compound, system, theory, remark, log10 k_f(200 °C) in s⁻¹, log10 k_f(300 °C) in s⁻¹, log10 k_f(400 °C) in s⁻¹
reaction Rh(MeCp)(chd)* → Rh(cyclo[CH2CHCHCHCHCH])(MeCp)* + H* on Rh(111) precovered with 1.3 (MeCp) per nm², "1.57 nm² cell, chd: 1,3-cyclohexadiene", harmonic transition-state theory on RPBE//rev-vdW-DF2, "may be too fast, as any rise to the separated fragments isn't counted; the reactant is unbound in this method, so this means little", 6.1, 7.3, 8.1